## Si dangling bond (Ge, O, Si back bonds) near the interface in HfO2/SiO2/Si0.75Ge0.25(001) strained to match Si, 0.6 Å into the Si0.75Ge0.25 from interface 1, the upper (001) face of Si0.75Ge0.25 against SiO2, total charge 0, reaction: Si-F + H2O → Si-OH + HF
RPBE results
remark: one path at one site in one model; more than one step, with one saddle converged; not checked against measurements
barrier for the forward reaction: 3.19 eV
barrier height for the reverse reaction: 1.38 eV

## threefold-coordinated Si atom with one dangling bond and three O neighbours, near the interface between SiO2 and Si0.75Ge0.25(001) strained to the Si lattice, 3.6 Å into the amorphous SiO2 from interface 2, total charge 0, reaction: Si-F + H2O → Si-OH + HF
HISS results
remark: one path at one site in one model; not checked against measurements
barrier for the forward reaction: 1.40 eV

## Si dangling bond bonded to two O atoms and one Si atom near the interface between SiO2 and Si(001) in model 2, 0.9 Å into the amorphous SiO2 from interface 1, total charge 0, reaction: Si-H → bare Si + H in a nearby bond
RPBE results
remark: one path at one site in one model; more than one step, with one saddle converged; the same calculation in HSE06 missed its lab check
barrier for the forward reaction: 2.89 eV
barrier height for the reverse reaction: 0.37 eV

## an O vacancy near the interface of amorphous SiO2 on amorphous InGaZnO4 (model 2), 3.4 Å into the amorphous InGaZnO4 from interface 2, total charge +1, reaction: H in the O vacancy → the vacancy + H on a nearby anion
HISS results
remark: one path at one site in one model; an end point may not be fully relaxed; not checked against measurements
barrier for the forward reaction: 1.64 eV
barrier height for the reverse reaction: 1.49 eV
E_FS − E_IS: 0.15 eV

## an O vacancy near the interface of SiO2 on the polar faces of 4H-SiC, 0.4 Å into the amorphous SiO2 from interface 2, the C face, (000-1), of 4H-SiC against SiO2, total charge 0, reaction: Si-C + H2 → Si-H + H-C
RPBE results
remark: one path at one site in one model; not checked against measurements
barrier for the forward reaction: 0.67 eV
barrier height for the reverse reaction: 2.68 eV
E_FS − E_IS: -2.01 eV